Cs2Sm2ZrS6 [C2/m]
functional: r2SCAN+rVV10
distance to the next valence band: 0.00 eV

Pd3Pt7 [C2/m]
functional: r²SCAN
volume: 15.2 Å³ per atom